According to vdW-DF2, AlCl3 adsorbed on bare W(110) (coverage 0.88 per nm², intact) (remark: the same calculation in r2SCAN+rVV10 missed its lab check; at best metastable, as a reacted form is lower in r2SCAN+rVV10) has a binding energy relative to ½ Al$_{2}$Cl$_{6}$ (negative = more stable than ½ Al$_{2}$Cl$_{6}$) of -1.17 eV.
At the ωB97X-D3(BJ) level, the gas-phase insertion Ga(CH3)3 + SiCl2 → Ga(SiCl2CH3)(CH3)2 shows a Ga–C distance in the product (broken bond) of 3.72 Å, a Mayer bond index for the cleaved Ga-C bond in the product of 0.00, a r(Ga–Si) for the bond formed in the product of 2.40 Å, a Ga-Si Mayer BO (bond formed, product) of 0.84, a r(Si–C) for the bond formed in the product of 1.86 Å and a Si-C Mayer BO (bond formed, product) of 1.15.
At the ωB97M-V//ωB97X-D3(BJ) level, the pre-reaction complex of the gas-phase oxidative addition RhCl(CO)$_{2}$ + CH$_{4}$ → RhH(CH$_{3}$)Cl(CO)$_{2}$ (calculated as a singlet) (remark: not checked against measurements) shows an enthalpy relative to the separated reactants at 298 K of -41.1 kJ/mol.
At the LC-ωPBE-D3(BJ)/SMD//B3LYP-D4 level, the HF-assisted H$_{2}$O$_{2}$ oxidation of the Si-Si bond of the Si model cluster Si(SiH$_{3}$)F$_{2}$-SiH$_{3}$ in aqueous solution (3 extra waters included explicitly, relative to the preassociated etchant at 1 M, multistep oxidation path) (remark: this method missed its lab check; the change with temperature is unreliable) shows a log10 of the Eyring rate constant per bond (s⁻¹) at 80 °C and 1 M preassociated etchant of -1.1.